1. VRuAs (space group F-43m): RPA@r²SCAN E_form -0.4 eV atom⁻¹
2. B5N3As2 (space group Imm2), on the lattice of B5N3P2: DFT-LDA electronic density of states near the Fermi level (within about 0.2 eV) 0.034 states/eV per atom
3. ordered Cd0.8Hg0.2S0.6Te0.4 (space group R3m, #160): Stillinger-Weber (force field) lowest zone-center optical phonon frequency (negative if imaginary) 35.28 cm⁻¹
4. Li5Cu (space group P4/mmm, #123), fixed Ag5Cu cell: DFT (PBEsol) electronic density of states near the Fermi level (within about 0.2 eV) 0.420 states/eV per atom